Calculated properties

crystal; symmetry; system; theory; result
Y2ScAlN4; R3m; R3m order with 10% unlike pairs; DFT (PBE); calculated E_g 0.00 eV
GeHfNbO₈Si; I4̄m2; -; MACE-MPA-0 (machine-learned potential); "Hill-averaged shear modulus G_H 82.74 GPa; E_VRH 218.8 GPa; stiffness matrix element C11 365.9 GPa; stiffness matrix element C12 82.80 GPa; stiffness matrix element C13 141.5 GPa; stiffness matrix element C33 391.6 GPa"
Al2PAs; P3m1; +3% uniaxial strain along [0001], other dimensions held; RPBE; "harmonic mean of the directional hole effective masses 0.327 m_0; elastic strain energy 8.870 meV atom⁻¹; uniaxial stress σ (positive in tension) 4.122 GPa"
MgO₆Sn₂Zn; R3; +1.5% biaxial strain in the (0001) plane; RPBE+D3; harmonic mean of the directional hole effective masses 2.052 m_0